Calculated properties

SG4 run on Pd₄Ag₃ (I4/mmm) finished: density of states within about 0.2 eV of the Fermi level = 0.969 states/eV per atom
rev-vdW-DF2 run on Ba₂Pt₆SiAs (R-3m), (11-20) slab, film thickness 13.4 Å finished: density of states within about 0.2 eV of the Fermi level = 0.338 states/eV per atom